Calculated properties

tetragonal BrI<sub>2</sub>Li<sub>2</sub>Na (I4/mmm) was studied in r2SCAN+D3(BJ), where its atomic volume equals 26 Å^3/atom. triclinic PSSe<sub>2</sub>Zn (P-1) was studied in DFT-LDA, where its atomic volume equals 20 Å^3/atom. cubic TiRuAl<sub>2</sub> intermetallic (F-43m) was studied in PET-MAD-S 1.6 (machine-learned potential), where its bulk modulus equals 164 GPa. tetragonal Ag<sub>2</sub>FH<sub>2</sub>Rb (I4/mmm) was studied in HSE06 hybrid DFT, where its atomic volume equals 17 Å^3/atom.